Computed values

## BaY2O4 (Pnma)
r2SCAN shifted to the HSE06 gap results
refractive index at long wavelengths: 1.94
electronic permittivity: 3.78
refractive index at 589 nm: 1.98
birefringence at long wavelengths: 0.023
birefringence at 589 nm: 0.025
Abbe number: 43